DFT results

Crystal	Symmetry	Case	Functional	Remark	Result
GeInGaTe4	-	sheet, on the lattice of GeBiGaTe4	DFT-PBEsol	-	density of electronic states g(E) within roughly 0.2 eV on either side of the Fermi level 0.292 states/eV per atom
La2Zn5Al3	P-4m2	P = 1.5 GPa	DFT (r2SCAN)	doubtful	density of electronic states g(E) within roughly 0.2 eV on either side of the Fermi level 0.364 states/eV per atom
hexagonal trinickel nitride	-	-	hybrid DFT (HSE06)	-	density of electronic states g(E) within roughly 0.2 eV on either side of the Fermi level 0.327 states/eV per atom; G_H 80.71 GPa; isotropic Young's modulus in the Voigt–Reuss–Hill (VRH) scheme 214.4 GPa; elastic modulus C11 305.5 GPa; elastic modulus C12 152.6 GPa; elastic modulus C13 160.0 GPa
InBi (indium monobismuthide)	P-6m2	ε_[0001] = +2%, uniaxial	DFT (r2SCAN)	doubtful: the k-mesh, or the interpolation on it, may be too coarse	density of electronic states g(E) within roughly 0.2 eV on either side of the Fermi level 0.509 states/eV per atom; strain energy E_s 1.896 meV/atom; uniaxial stress σ (positive in tension) 1.139 GPa
Ti2Tl3	Fdd2	-	DFT-PBEsol	-	density of electronic states g(E) within roughly 0.2 eV on either side of the Fermi level 0.708 states/eV per atom
ReCl6	P-31m	+2% biaxial strain in the (0001) plane, other dimensions held	DFT (LDA)	-	density of electronic states g(E) within roughly 0.2 eV on either side of the Fermi level 0.826 states/eV per atom; spin polarization near the Fermi level 12.97 %; largest on-site spin moment 0.250 μB
ZrVCu2Ge4	P4mm	-	SOGGA	-	density of electronic states g(E) within roughly 0.2 eV on either side of the Fermi level 0.286 states/eV per atom
Ta2Au2C	R-3m	-	DFT-PBEsol	-	density of electronic states g(E) within roughly 0.2 eV on either side of the Fermi level 0.510 states/eV per atom; G_H 62.66 GPa; isotropic Young's modulus in the Voigt–Reuss–Hill (VRH) scheme 171.0 GPa; elastic modulus C11 267.9 GPa; elastic modulus C12 163.0 GPa; elastic modulus C13 180.6 GPa
MnCoZn2	I4/mmm	-	DFT-PBEsol	-	density of electronic states g(E) within roughly 0.2 eV on either side of the Fermi level 0.548 states/eV per atom; Fermi velocity averaged over the Fermi surface 4.210 10⁵ m/s; spin polarization near the Fermi level -38.01 %; G_H 54.87 GPa; isotropic Young's modulus in the Voigt–Reuss–Hill (VRH) scheme 146.2 GPa; elastic modulus C11 177.0 GPa
Ta3Nb2Rh	P4/mmm	-	MS-PBEl	-	density of electronic states g(E) within roughly 0.2 eV on either side of the Fermi level 0.810 states/eV per atom
MoSTe	R-3m	on the lattice of TiSTe	rev-vdW-DF2	-	density of electronic states g(E) within roughly 0.2 eV on either side of the Fermi level 0.416 states/eV per atom
CoNi3Sn2	P-3m1	under biaxial strain of -3.6% in the (0001) plane, other dimensions fixed	BEEF-vdW	-	density of electronic states g(E) within roughly 0.2 eV on either side of the Fermi level 0.614 states/eV per atom
RuNi3Al4	P4/mmm	-	DFT (r2SCAN)	-	density of electronic states g(E) within roughly 0.2 eV on either side of the Fermi level 0.355 states/eV per atom; G_H 102.8 GPa; isotropic Young's modulus in the Voigt–Reuss–Hill (VRH) scheme 260.8 GPa; elastic modulus C11 288.6 GPa; elastic modulus C12 132.7 GPa; elastic modulus C13 143.7 GPa
Heusler Ni2CuSn	-	under biaxial strain of -3% in the (111) plane, other dimensions fixed	HSEsol	-	density of electronic states g(E) within roughly 0.2 eV on either side of the Fermi level 0.334 states/eV per atom; Fermi velocity averaged over the Fermi surface 9.651 10⁵ m/s; strain energy E_s 33.07 meV/atom; mean in-plane stress σ_∥ (positive = tensile) -15.26 GPa
SrLa2Cu3Ag3	P-62m	ε_[11-20] = +0.8%, uniaxial	DFT-PBEsol	-	density of electronic states g(E) within roughly 0.2 eV on either side of the Fermi level 0.649 states/eV per atom; strain energy E_s 0.209 meV/atom; uniaxial stress σ (positive in tension) 0.347 GPa
Ir5Au	Cmmm	ε_biax = +1% in the (100) plane	DFT (r2SCAN)	-	density of electronic states g(E) within roughly 0.2 eV on either side of the Fermi level 1.274 states/eV per atom; strain energy E_s 4.477 meV/atom; mean in-plane stress σ_∥ (positive = tensile) 4.796 GPa
TiRh2Al5	Cm	ε_[001] = -0.8%, uniaxial	hybrid DFT (HSE06)	-	density of electronic states g(E) within roughly 0.2 eV on either side of the Fermi level 0.379 states/eV per atom
HfZrMoSe6	P312	-	r2SCAN+rVV10	-	density of electronic states g(E) within roughly 0.2 eV on either side of the Fermi level 0.397 states/eV per atom; spin polarization near the Fermi level 91.53 %; largest on-site spin moment 1.783 μB
La2Pt3Ag3	Amm2	on the lattice of La2Pt3Hg3	DFT (LDA)	-	density of electronic states g(E) within roughly 0.2 eV on either side of the Fermi level 0.503 states/eV per atom
Lu3Si7	Cmmm	-	hybrid DFT (HSE06)	-	density of electronic states g(E) within roughly 0.2 eV on either side of the Fermi level 0.199 states/eV per atom
BaZnGa2Al	I-4m2	-	hybrid DFT (HSE06)	-	density of electronic states g(E) within roughly 0.2 eV on either side of the Fermi level 0.277 states/eV per atom
Ti2Cr2C3	R-3m	same cell size and shape as Ti2Mo2C3	DFT-PBEsol	-	density of electronic states g(E) within roughly 0.2 eV on either side of the Fermi level 0.938 states/eV per atom; spin polarization near the Fermi level 30.31 %; largest on-site spin moment 1.288 μB
γ-TiAl	P4/mmm	-	SCAN	-	density of electronic states g(E) within roughly 0.2 eV on either side of the Fermi level 0.760 states/eV per atom; Fermi velocity averaged over the Fermi surface 4.171 10⁵ m/s
HfMn2As2	I4/mmm	ε_biax = +0.5% in the (110) plane	DFT-PBEsol	-	density of electronic states g(E) within roughly 0.2 eV on either side of the Fermi level 0.829 states/eV per atom; strain energy E_s 0.595 meV/atom; mean in-plane stress σ_∥ (positive = tensile) 1.207 GPa
Y2Zr2Rh3	R-3m	ε_biax = -0.5% in the (0001) plane	DFT (r2SCAN)	-	density of electronic states g(E) within roughly 0.2 eV on either side of the Fermi level 0.550 states/eV per atom; strain energy E_s 0.533 meV/atom; mean in-plane stress σ_∥ (positive = tensile) -0.645 GPa
TiRu2Si	Fm-3m	+1% uniaxial strain along [110]	DFT (LDA)	-	density of electronic states g(E) within roughly 0.2 eV on either side of the Fermi level 0.036 states/eV per atom
CrB2 (chromium diboride)	R-3m	-	optB88-vdW	-	density of electronic states g(E) within roughly 0.2 eV on either side of the Fermi level 0.408 states/eV per atom
RhNi3Cu4	I4/mmm	-	r2SCAN+rVV10	-	density of electronic states g(E) within roughly 0.2 eV on either side of the Fermi level 1.177 states/eV per atom; spin polarization near the Fermi level -70.91 %; largest on-site spin moment 0.728 μB
MgTi3Fe4	R-3m	-	v2-sregTM	doubtful	density of electronic states g(E) within roughly 0.2 eV on either side of the Fermi level 0.767 states/eV per atom; spin polarization near the Fermi level -62.57 %; largest on-site spin moment 1.062 μB
Ti3Ru2In3	P-62m	-	DFT-PBEsol	-	density of electronic states g(E) within roughly 0.2 eV on either side of the Fermi level 0.776 states/eV per atom
Ta2W5	R-3m	-	DFT (r2SCAN)	-	density of electronic states g(E) within roughly 0.2 eV on either side of the Fermi level 0.360 states/eV per atom; G_H 125.3 GPa; isotropic Young's modulus in the Voigt–Reuss–Hill (VRH) scheme 328.0 GPa; elastic modulus C11 451.1 GPa; elastic modulus C12 196.7 GPa; elastic modulus C13 214.9 GPa
La2GaAl2Pb	P-6m2	-	DFT-PBEsol	-	density of electronic states g(E) within roughly 0.2 eV on either side of the Fermi level 0.449 states/eV per atom